1. α-cristobalite SiO2(101) with 4.9 single silanols per nm², reaction O-In(acac)2* + H2O → O-In(OH)(acac)* + Hacac (co-reactant's ligand exchange; following O-H* + In(acac)3 → O-In(acac)2* + Hacac; the grafted In is bonded to one O and one OH of the surface), 1.63 nm² cell: transition-state theory on HSE06-D3(BJ)//r2SCAN+rVV10 (remark: r2SCAN+rVV10 missed its lab check on barriers; a higher saddle may lie on the way; a lower path may exist; the products lie above the transition state) log10 of the rate constant (s⁻¹) for reaction from the adsorbed state at 300 °C 4.7, log10 of the rate constant (s⁻¹) for reaction from the adsorbed state at 400 °C 5.9